Simulation summary

amorphous In-Ga-Zn oxide (In:Ga:Zn = 4:1:1), In atom (bonded to 6 O; 2.65 Å from the defect) at interstitial H (charge -1; as H on metal; nearest metals In at 1.9 Å, In at 2.0 Å, In at 2.7 Å, In at 2.9 Å and In at 3.5 Å) | r²SCAN (remark: not checked against measurements; a learned potential made the glass; usually not the lowest form at this charge; without the cell's charged background, about 0.2 eV higher per unit of positive charge; with the core hole its sign may differ) | In 1s XPS binding energy shift (initial-state approximation) referenced to the mean of all In sites in the defect-free film -0.03 eV | initial-state In 1s core-level shift (CLS) from the same atom's binding energy in the pristine structure 0.10 eV
amorphous indium-gallium oxide (2:1 In:Ga), In atom (bonded to 5 O; to 6 O without the defect; 3.92 Å from the defect) at an O vacancy holding two H (charge +2; as one H on metal and a hydroxyl; the missing O was bonded to 1 In and 2 Ga; nearest metals Ga at 1.8 Å, Ga at 2.0 Å, In at 2.6 Å, In at 3.3 Å and In at 3.3 Å) | r²SCAN (remark: not checked against measurements; a learned potential made the glass; includes a lasting rearrangement of the glass; without the cell's charged background, about 0.2 eV higher per unit of positive charge; with the core hole its sign may differ) | In 1s XPS binding energy shift (initial-state approximation) referenced to the mean of all In sites in the defect-free film 0.11 eV | initial-state In 1s core-level shift (CLS) from the same atom's binding energy in the pristine structure 0.32 eV